Computed values

PET-OMat-S (machine-learned potential) gives Sn8AuNiSb10 in Cmmm a volume of 28 Å³ per atom.